CuAu6 (#166) by EAM (force field) → bulk modulus K 178 GPa